Computed values

Al-substituted perovskite SrZrO3 (1 Al_Zr + 1 H_i per 8 f.u.), stress-free P1 structure, lowest-energy arrangement identified; r2SCAN+rVV10 (remark: not checked against measurements); largest O displacement magnitude u_max from ideal positions 0.70 Å; average H bond length 0.990 Å; shortest bond distance involving hydrogen 0.990 Å; H-site ECoN 1